DFT results

Calculations on In2AlN2P (space group Pm) with hybrid DFT (HSE06) yield a mean density of states in a window of roughly ±0.4 eV centred on EF of 0.031 states/eV per atom. With DFT (r2SCAN), we obtain for the (110) surface of Sc2FePt (space group P4/mmm) (11.2 Å film) an electron work function of 3.66 eV. Calculations on the (10-10) surface of Nb2Ru (space group P-3m1) (3.9 Å film) with AM05 (remark: doubtful: it includes the strain energy of another functional's geometry) yield a γ_surf of 2.95 J m-2. With DFT (r2SCAN), we obtain for Mn2Fe2PdNi3 (space group P4/mmm) a mean density of states in a window of roughly ±0.2 eV centred on EF of 0.607 states/eV per atom, a spin polarisation near the Fermi level of -58.90 % and a maximum local spin moment of 3.735 μ_B. Calculations on the (11-20) facet of GdAl2Si2 (space group P-3m1) (film thickness 6.3 Å) with hybrid DFT (HSE06) yield a net magnetization of 1.44 μ_B/atom. Calculations on a neutral Pd vacancy in PdAu (space group C2/m) (36-atom cell, Pd-rich) with hybrid DFT (HSE06) (remark: doubtful: it includes the strain energy of another functional's geometry) yield a formation energy E_f of 1.14 eV. With r2SCAN+SOC, we obtain for the (101) surface of W4Rh5Zn (space group P4/mmm) (10.9 Å film) an electron work function of 4.27 eV. With DFT (PBEsol), we obtain for As_N (2-fold site) in CaN6 (space group Fddd) (on 1 of 36 sublattice sites) a substitutional energy of 3.47 eV. Calculations on the (10-10) facet of Co2AuCuSn4 (space group P-3m1) (film thickness 3.5 Å) with DFT (PBEsol) yield a calculated energy band gap of 0.00 eV. Calculations on the (10-11) facet of Mg4Au2In (space group R-3m) (film thickness 11.9 Å) with r2SCAN+SOC yield a mean density of states in a window of roughly ±0.2 eV centred on EF of 0.425 states/eV per atom. Calculations on Hf6GaSb2 (space group P-62m) with hybrid DFT (HSE06) (remark: doubtful: it includes the strain energy of another functional's geometry) yield a formation energy of -0.60 eV per atom. With DFT (PBEsol), we obtain for the (110) facet of Sr2MgSn (space group Fm-3m) (film thickness 14.2 Å) an electron work function of 3.12 eV. Calculations on neutral Ti_Ta in Ti6TaAlC4 (space group P-6m2) (48-atom supercell, referenced to the pure elements) with DFT (PBEsol) yield a formation energy E_f of -0.11 eV. Calculations on neutral Vac_Se (next to 3 Al) in a sheet of InAlSe3 (45-atom supercell) with r2SCAN+rVV10 (remark: doubtful) yield a CBM depth below vacuum of 5.83 eV. With DFT (r2SCAN), we obtain for V3WO8 (space group Immm) a formation energy of -2.60 eV per atom. Calculations on Pd3B (space group Pnma) with HSE12 yield a mean density of states in a window of roughly ±0.4 eV centred on EF of 0.248 states/eV per atom. With vdW-DF-C09, we obtain for TaTiCu3Ga (space group Amm2) a calculated energy band gap of 0.00 eV. Calculations on I_Se (site 1 of 2) in Pb7S2Se3Te2 (space group P-1) (on 1 of 6 sublattice sites) with rev-vdW-DF2 (remark: doubtful: it includes the strain energy of another functional's geometry) yield a substitutional energy of 0.32 eV. Calculations on Zn_Ga in Sc3RuGa2Al3 (space group P31m) (on 1 of 6 sublattice sites) with DFT (r2SCAN) yield an a-axis lattice constant of 6.635 angstrom, a c lattice constant of 4.145 angstrom, a mean dopant-site bond length (CN = 9) of 2.783 angstrom and a change in average atomic volume of -0.070 %. Calculations on the (010) facet of Cu2In2Sb (space group C2/m) (film thickness 11.5 Å) with DFT (r2SCAN) yield an electron work function of 4.43 eV. With hybrid DFT (HSE06), we obtain for the (11-20) surface of Li4SrBi2 (space group R-3m) (11.9 Å film) a calculated energy band gap of 1.11 eV. With hybrid DFT (HSE06), we obtain for Be_Mg in spinel Mg2GeO4 (on 1 of 8 sublattice sites) (remark: doubtful: it includes the strain energy of another functional's geometry) a substitutional energy of 1.51 eV. With hybrid DFT (HSE06), we obtain for neutral Ge_In in Zr4InGeN2 (space group P-6m2) (32-atom supercell) a mean density of states in a window of roughly ±0.4 eV centred on EF of 0.375 states/eV per atom. With hybrid DFT (HSE06), we obtain for the (110) surface of Zr6N5 (space group C2/m) (9.3 Å film) a calculated energy band gap of 0.00 eV. With MACE-MPA-0 (machine-learned potential), we obtain for the (100) facet of LaPdAgSn2 (space group P4/nmm) (film thickness 6.8 Å) a γ_surf of 0.86 J m-2. With PBEsol+DMFT, we obtain for Bi_Sb in Ba3MnSb2O9 (space group P-3m1) (on 1 of 4 sublattice sites) a maximum long-time d-shell magnetic moment in the paramagnetic phase of 4.765 μ_B and a largest equal-time local magnetic moment of any d shell of 4.789 μ_B. With DFT (r2SCAN), we obtain for the (100) facet of In3Al2N2P3 (space group Imm2) (film thickness 7.5 Å) a calculated minimum direct band gap of 0.862 eV. With r2SCAN+D3(BJ), we obtain for an atomically thin sheet of Ga4SeS3 (space group C2/m) (1L) (remark: doubtful) a hole conductivity effective mass (directional harmonic mean) of 3.338 m₀. Calculations on a (100)-cut slab of Mg4CuZn (roughly 13 Å in thickness, outermost Mg sites occupied by Cd) with DFT (r2SCAN) yield a mean density of states in a window of roughly ±0.2 eV centred on EF of 0.351 states/eV per atom. With SCAN, we obtain for Cs2GeCl4Br2 (space group I4/mmm) an atomic volume of 31.6 Å³ per atom. With DFT (PBEsol), we obtain for Mg5SeS3Te (space group Cm) an atomic volume of 19.6 Å³ per atom. Calculations on Ga substituting for Zn (6-fold site) in CaZn2 (space group P63/mmc) (1 in 24) with DFT (PBEsol) yield a mean density of states in a window of roughly ±0.4 eV centred on EF of 0.441 states/eV per atom.